With rev-vdW-DF2//r2SCAN+rVV10, we obtain for the etch step (*Si)SiF3 + H2O(g) → *SiH + SiF3(OH)(g) (H2O breaking the last Si-Si back bond; once the site has reacted with 2 HF) on H-terminated Si(111) with one H per top-layer Si atom (1.15 nm² surface cell) (remark: not checked against measurements) a ΔE_ads before reaction (negative if bound) of -0.19 eV, a reaction energy ΔE = E(separated products) − E(separated reactants) of -1.25 eV, a final-state energy before desorption, relative to the separated reactants of -1.58 eV and an energy change on desorption of the gaseous product of 0.33 eV.

Calculations on the reaction HfCl4 → HfCl3* + Cl* (dissociative adsorption) on clean MgO(100) (1.41 nm² surface cell) with ωB97M-V//r2SCAN+rVV10 (remark: not checked against measurements) yield an adsorption energy of the reactant before it reacts (negative values mean binding) of -2.57 eV.

With rev-vdW-DF2//r2SCAN+rVV10, we obtain for the reaction O-H* + SiMe3(NMe2) → O-SiMe3* + HNMe2 (first ligand exchange) on hydroxylated monoclinic HfO2(-111), with 2.3 terminal OH, 2.3 bridging OH and 2.3 H2O per nm² (1.31 nm² supercell) (remark: not checked against measurements) a ΔE_ads of the pre-reaction complex (negative when bound) of -0.70 eV, a reaction energy after byproduct desorption, relative to the separated reactants of -0.55 eV and a reaction energy from separated reactants to separated products at the most favorable site found of -0.76 eV.

Calculations on the reaction O-H* + Hf(NMe2)4 → O-Hf(NMe2)3* + HNMe2 (first ligand exchange) on OH-covered a-InGaZnO4 with 6.9 OH nm⁻² (1.16 nm² surface cell) with RPBE//r2SCAN+rVV10 (remark: not checked against measurements; a more strongly bound state lies off this path; one patch of a glass that a learned potential made) yield an adsorption energy of the reactant before it reacts (negative values mean binding) of 1.48 eV.

Calculations on the reaction SiH2Cl2(g) → SiHCl2* + H* (dissociative adsorption) at neighbouring atoms of two dimers in one row (bare Ge and bare Ge) on clean Ge(001)-(2×1) surface (2.56 nm² surface cell) with r2SCAN+rVV10 (remark: not checked against measurements) yield an adsorption energy of the reactant before it reacts (negative values mean binding) of -0.53 eV and a reaction energy relative to the separated reactants of -1.47 eV.

With RPBE//r2SCAN+rVV10, we obtain for the reaction HCl(g) → Cl* + H* (dissociative adsorption) at the two atoms of one dimer (bare As and bare As) on clean GaAs(001)-β2(2×4) (the dimer is a top one, 2.55 nm² cell) (remark: not checked against measurements) an adsorption energy of the reactant before it reacts (negative values mean binding) of 0.04 eV and a reaction energy relative to the separated reactants of 0.89 eV.

With HSE06-D3(BJ)//r2SCAN+rVV10, we obtain for the etch step (*Ge)(*GeH)(*Si)SiH + H2O2(g) → (*Ge)(*Si)SiH(OH) + *GeH(OH) (H2O2 breaking the Si-Ge dimer bond) on (100)-(2×1) Si0.5Ge0.5 with one H on each dimer atom (one Si at the site coordinated before the step to H at 1.49 Å, Si at 2.36 Å and Ge at 2.40 and 2.45 Å, 1.22 nm² simulation cell) (remark: not checked against measurements; one random arrangement of the alloy) a ΔE_ads before reaction (negative if bound) of -0.22 eV and a reaction energy from the separated reactants to the product of -4.58 eV.

With RPBE//r2SCAN+rVV10, we obtain for the etch step (*O)3SiCl + H2O(g) → (*O)2SiCl(OH) + *OH (H2O breaking the Si-O back bond) on hydroxylated α-cristobalite SiO2(101) (4.9 OH/nm², single silanols) (1.63 nm² surface cell) (remark: not checked against measurements) a ΔE_ads prior to reaction (< 0 when bound) of -0.33 eV, a reaction energy from separated reactants to product of 0.35 eV and a reaction energy from separated reactants to product at the most favorable site found of 0.27 eV.

With rev-vdW-DF2//r2SCAN+rVV10, we obtain for the reaction N-H* + Si2Cl6 → N-Si(SiCl3)Cl2* + HCl (first ligand exchange; SiCl3 = trichlorosilyl) on β-Si3N4(0001) with 6.0 NH2 and 6.0 NH per nm² (1.50 nm² cell) (remark: not checked against measurements) an adsorption energy of the reactant before it reacts (negative values mean binding) of -0.69 eV.

With ωB97M-V//r2SCAN+rVV10, we obtain for the reaction SiH4(g) → SiH3* + H* (dissociative adsorption; SiH3 goes to the Al adatom and H to the N rest atom) at an adatom and the nearest rest atom (bare Al and bare N) on clean AlN(000-1)-(2×2) surface with Al adatoms (1.00 nm² surface cell) (remark: not checked against measurements) an adsorption energy of the reactant before it reacts (negative values mean binding) of -0.68 eV, a reaction energy relative to the separated reactants of -2.66 eV and a reaction energy at the most stable site found, from separated reactants to product of -3.28 eV.

Calculations on the etch step CHF3(g) → CF2 (near the surface, with no covalent bond to it) + F (on 1 Ga) + H (on 1 N) (CHF3 breaking its C-F bond) on clean GaN(10-10) surface (0.99 nm² surface cell) with r2SCAN+rVV10 (remark: not checked against measurements) yield a ΔE_ads prior to reaction (< 0 when bound) of -0.60 eV and a reaction energy from separated reactants to product of -0.17 eV.

Calculations on the ligand transfer Cl* + Si(CH3)3(NMe2) → NMe2* + SiCl(CH3)3, which hands NMe2 to a top Ni atom (originally bonded to 5 Cl) on (10-14) facet of NiCl2 (1.44 nm² surface cell) with rev-vdW-DF2//r2SCAN+rVV10 (remark: not checked against measurements) yield a ΔE_ads before reaction (negative if bound) of -1.05 eV and a reaction energy ΔE = E(separated products) − E(separated reactants) of -0.14 eV.